DFT results

Within r2SCAN, wurtzite Si0.5Ge0.5 is found to have a lattice constant a of 3.904 angstrom, a unit cell dimension c of 6.453 angstrom, a mass per unit volume of 3.928 g/cc, an average nearest-neighbor distance of 2.396 angstrom and a mean separation ⟨d⟩ between germanium and its 4 closest neighbors of 2.400 angstrom.

Within r2SCAN, La6Co2N (C2/m) is found to have a lattice constant a of 15.54 angstrom, a unit cell dimension b of 3.982 angstrom, a unit cell dimension c of 9.027 angstrom, a mass per unit volume of 5.985 g/cc, an average nearest-neighbor distance of 2.449 angstrom and a lattice parameter β (conventional cell) of 106.4 deg.

Within HSE06, As1 In3 P2 (Pmn21, No. 31) is found to have a lattice constant a of 4.222 angstrom, a unit cell dimension b of 12.68 angstrom, a unit cell dimension c of 5.960 angstrom, a mass per unit volume of 5.011 g/cc, an average nearest-neighbor distance of 2.568 angstrom and a shortest interatomic distance of 2.554 angstrom.

Co1 Ni8 (I4/mmm, No. 139) was studied in r2SCAN, where its lattice constant a equals 7.373 angstrom and its unit cell dimension c equals 3.491 angstrom.